Simulation summary

We ran r²SCAN+rVV10 on monoclinic Cs2Mg(SCN)4·2H2O (No. 15) and found that its gap slope with pressure is -74.1 meV/GPa, its calculated gap slope with log volume is 1.41 eV, its calculated least direct gap slope with log volume is 1.45 eV and its hydrostatic bulk modulus is 19.1 GPa.

When triclinic C9H9NO3S (No. 2) is calculated with r²SCAN+rVV10, the elastic constant (C11) is 13.8 GPa, the elastic constant (C12) is 11.6 GPa, the elastic constant (C13) is 9.4 GPa, the elastic constant (C22) is 28.0 GPa, the elastic constant (C23) is 12.0 GPa and the elastic constant (C33) is 30.6 GPa.

When triclinic BaSnVF6 (No. 1) is calculated with r²SCAN+U, the other spins edge below the valence band top is 2.69 eV and the other spins edge above the conduction band bottom is 0.02 eV.

We ran r2SCAN on orthorhombic Ni8Ge2Si (No. 71) (remark: metallic, and in good metals electrons carry most of the heat) and found that its bulk over shear modulus is 2.61, its longitudinal sound speed is 5.94 km/s, its transverse sound speed is 2.99 km/s, its mean sound speed is 3.36 km/s, its Debye temperature is 445 K and its minimum lattice thermal conductivity is 1.3 W/(m K).

When orthorhombic YIrIn2 (No. 63) is calculated with r2SCAN, the energy of formation is -0.67 eV per atom.

We ran r²SCAN shifted to the HSE06 gap on monoclinic HgAl4O7 (No. 15) and found that its refractive index at 589 nm (at 20° from a) is 1.71, its refractive index at 589 nm (along b) is 1.73 and its refractive index at 589 nm (at 36° from c) is 1.77.

We ran r2SCAN on Ti3NiSi3 (C2/m) and found that its absorption of a small sphere in water (400 to 700 nm) is 14 μm²/μm³ and its absorption of a small sphere in water (700 to 1350 nm) is 5.3 μm²/μm³.

We ran r2SCAN on SrAuGe3 (I4mm) and found that its energy of formation is -0.41 eV per atom.